DFT results

When Ti6In2N in P-3m1, #164 is calculated with HSE03 (remark: doubtful: the average over energy may be far from the value at the Fermi level itself, and can even change the other way), the DOS within ~0.2 eV of EF is 0.911 states/eV per atom. When Ba2LuWO6 in C2/m (on the lattice of Ca2LuWO6) is calculated with OFR2, the DOS within ~0.2 eV of EF is 0.237 states/eV per atom. When Ir3Al in I4/mcm, #140 (+1% (001) biaxial strain) is calculated with DFT-PBEsol, the DOS within ~0.2 eV of EF is 0.807 states/eV per atom, the E(ε) − E(0) is 3.623 meV/atom and the average in-plane stress (σxx + σyy)/2 (tensile > 0) is 3.965 GPa. We ran DFT-PBEsol on In3AlN3Sb in P3m1, #156 and found that its DOS within ~0.2 eV of EF is 0.237 states/eV per atom. When CoGaAl in P4_2/mmc, #131 (+3% strain along [001], no Poisson relaxation) is calculated with DFT (r2SCAN), the DOS within ~0.2 eV of EF is 0.485 states/eV per atom, the E(ε) − E(0) is 12.55 meV/atom and the axial stress under uniaxial loading (tensile positive) is 8.970 GPa. We ran DFT (r2SCAN) on TiNbO4 in I-4m2, #119 and found that its DOS within ~0.2 eV of EF is 0.425 states/eV per atom, its degree of spin polarisation around EF is 78.52 % and its largest on-site spin moment is 0.506 μB. When Pu4BiSb3 in Pm-3m, #221 is calculated with DFT-PBEsol, the DOS within ~0.2 eV of EF is 4.313 states/eV per atom, the degree of spin polarisation around EF is 96.83 %, the shear modulus (VRH average) is 31.16 GPa, the Young's modulus E in the Hill approximation is 79.88 GPa, the second-order elastic constant C11 is 174.1 GPa and the second-order elastic constant C12 is 4.40 GPa. When ZrNbCN in Pmma, #51 is calculated with LAK, the DOS within ~0.2 eV of EF is 0.220 states/eV per atom. When CaY2GaO in P4/mmm, #123 is calculated with r2SCAN-L, the DOS within ~0.2 eV of EF is 0.405 states/eV per atom. We ran BLYP on Ta7In in Cmmm, #65 and found that its DOS within ~0.2 eV of EF is 0.795 states/eV per atom. When MnPt3Ni4 in P4/mmm is calculated with DFT (r2SCAN) (remark: not the ground state), the DOS within ~0.2 eV of EF is 0.789 states/eV per atom, the degree of spin polarisation around EF is -56.79 % and the largest on-site spin moment is 3.784 μB. We ran r2SCAN+rVV10 on germanium diselenide in P-3m1, #164 and found that its DOS within ~0.2 eV of EF is 0.168 states/eV per atom, its average electron speed at the Fermi level is 2.677 10⁵ m/s, its shear modulus (VRH average) is 21.66 GPa, its Young's modulus E in the Hill approximation is 54.54 GPa, its ΔE relative to P41212 is 64.55 meV/atom and its VRH Poisson's ratio is 0.259. Measurements on GeSe2 (amorphous) find a shear modulus of 11 GPa and a Young's modulus of 27.5 GPa.